DFT results

The (11-20) surface of Hf2CN4 (P-3m1) (5.3 Å film) was studied in HISS+SOC, where its theoretical band gap equals 3.05 eV. Within r2SCAN meta-GGA, Ga substituting for Mg (6-fold site) in Mg2SiO4 (Cmc21) (1 in 12) is found to have a net spin magnetic moment per cell of 1 Bohr magnetons and a maximum local spin moment of 0.239 Bohr magnetons. B2 LaAg was studied in MS0, where its N(E) within ~0.2 eV of E_F equals 0.730 states/eV per atom and its mean Fermi velocity ⟨v_F⟩ equals 5.939 10⁵ m/s. Within r2SCAN+rVV10, a (100)-oriented surface of LaCo2P2 (P4/nmm) (slab thickness = 8.0 Å) (remark: doubtful) is found to have a N(E) within ~0.2 eV of E_F of 0.520 states/eV per atom and a maximum local spin moment of 1.287 Bohr magnetons.